Task: estimate the r²SCAN on HSE06 geometries result for tungsten substituting for hafnium (W_Hf) in HfZrO₄ in Pc, monoclinic (polar orthorhombic phase, Hf and Zr in alternate (001) planes, charge -2, spin 1, about C1 symmetry) (remark: this charge is never the stable one).
Answer: combined contribution of all hafnium atoms to the net spin magnetisation 0.05 electrons, combined contribution of all oxygen atoms to the net spin magnetisation 0.42 electrons, combined contribution of all tungsten atoms to the net spin magnetisation 1.53 electrons and combined contribution of all zirconium atoms to the net spin magnetisation -0.01 electrons

Q: What does r²SCAN on HSE06 geometries give for the yttrium–tungsten complex (Y_Hf–W_Hf) in monoclinic HfO₂ in P2₁/c, monoclinic (charge 0, spin 1/2, about C1 symmetry)?
A: The combined contribution of all hafnium atoms to the net spin magnetisation is 0.04 electrons, the combined contribution of all oxygen atoms to the net spin magnetisation is 0.22 electrons, the combined contribution of all tungsten atoms to the net spin magnetisation is 0.74 electrons and the combined contribution of all yttrium atoms to the net spin magnetisation is 0.00 electrons.